When the gas-phase oxidative addition IrCl(CO)2 + HI → IrHClI(CO)2 is calculated with ωB97X-D3(BJ), the Hirshfeld charge on Ir in the product is 0.17 e.